## ZrN (100) on InP (110)
r2SCAN+rVV10 results
remark: this method failed a lab check: work of separation
W$_{sep}$: 1.26 J/m2

## monolayer SnS$_{2}$ on a Rh (100) electrode
r2SCAN+rVV10 results
remark: the sheet didn't stay whole
work of separation without relaxation: 7.26 J/m2
monolayer–substrate separation: 1.44 Å
WF of the contact: 5.22 eV
E$_{vac}$(with sheet) − E$_{vac}$(without sheet): 0.465 eV

## Fe (110) on CdTe (110), lattice match 2
r2SCAN+rVV10 results
minimum atom–atom distance between film and substrate: 2.55 Å
interfacial dipole shift: 0.973 eV

## Rb$_{2}$P$_{3}$ (111) on SiC (110) (F$\bar{4}$3m)
r2SCAN+rVV10 results
W$_{sep}$: 0.565 J/m2
minimum atom–atom distance between film and substrate: 2.46 Å
interfacial dipole shift: -2.27 eV

## monolayer TiS$_{3}$ on a Sb (0001) electrode
r2SCAN+rVV10 with HSE06 band edges results
remark: this method failed a lab check: a barrier's change between two contacts, against spectra
n-type SBH: 0.264 eV
p-type SBH: 0.851 eV

## SnO$_{2}$ (101) on WSe$_{2}$ (0001)
r2SCAN+rVV10 results
W$_{sep}$: 0.480 J/m2
minimum atom–atom distance between film and substrate: 2.88 Å
interfacial dipole shift: 0.817 eV

## HfSiO$_{4}$ (101)/NaAlF$_{4}$ (010) interface
r2SCAN+rVV10 with HSE06 band edges results
valence band lineup (HfSiO$_{4}$ measured from NaAlF$_{4}$): 3.12 eV
conduction band lineup (HfSiO$_{4}$ measured from NaAlF$_{4}$): 1.12 eV

## C2/m CuAl(10-1) on R-3m RbLuS2(0001), fit 2
r2SCAN+rVV10 results
remark: this method failed a lab check: work of separation
W$_{sep}$: 0.362 J/m2

## TeO$_{2}$ (100) on Zr$_{3}$GeO$_{8}$ (001)
r2SCAN+rVV10 results
W$_{sep}$: 0.668 J/m2
minimum atom–atom distance between film and substrate: 2.25 Å
interfacial dipole shift: -0.621 eV

## P4/nmm LaOCl(001) on P42/mnm SnO2(110)
r2SCAN+rVV10 with HSE06 band edges results
valence band lineup (LaOCl measured from SnO$_{2}$): 0.314 eV
conduction band lineup (LaOCl measured from SnO$_{2}$): 3.06 eV

## interface between Cr (110) and Al$_{2}$O$_{3}$ (0001) (corundum structure)
r2SCAN+rVV10 with HSE06 band edges results
n-type SBH: 4.44 eV

## In$_{0.3125}$Ga$_{0.6875}$As/In$_{0.625}$Al$_{0.375}$As$_{0.1875}$P$_{0.8125}$ heterojunction grown on In$_{0.625}$Al$_{0.375}$As(001)
HSE06 + spin-orbit coupling results
conduction band lineup (In$_{0.625}$Al$_{0.375}$As$_{0.1875}$P$_{0.8125}$ measured from In$_{0.3125}$Ga$_{0.6875}$As): 0.715 eV
valence band lineup (In$_{0.3125}$Ga$_{0.6875}$As measured from In$_{0.625}$Al$_{0.375}$As$_{0.1875}$P$_{0.8125}$): 0.493 eV
calculated energy gap of In$_{0.3125}$Ga$_{0.6875}$As: 0.490 eV
calculated energy gap of In$_{0.625}$Al$_{0.375}$As$_{0.1875}$P$_{0.8125}$: 1.70 eV

## CuInO$_{2}$ (01$\bar{1}$2) on CuRhO$_{2}$ (10$\bar{1}$4)
r2SCAN+rVV10 results
W$_{sep}$: 1.04 J/m2
minimum atom–atom distance between film and substrate: 1.83 Å
interfacial dipole shift: -1.11 eV

## interface between V (110) and ZrO$_{2}$ (210) (polar orthorhombic hafnia structure)
r2SCAN+rVV10 results
remark: this method failed a lab check: a work of adhesion's change between two substrates
W$_{sep}$: 2.17 J/m2
min(W$_{sep}$, 2γ_metal): 2.17 J/m2
θ$_{c}$: 105 degrees

## Cu (100)/BeO (10$\bar{1}$0) interface
r2SCAN+rVV10 with HSE06 band edges results
remark: this method failed a lab check: a barrier's change between two metals on one substrate
n-type SBH: 5.02 eV
p-type SBH: 4.57 eV

## MoSi$_{2}$ (001) on Ru (0001)
r2SCAN+rVV10 results
W$_{sep}$: 4.84 J/m2
minimum atom–atom distance between film and substrate: 2.30 Å
contact potential: -0.545 eV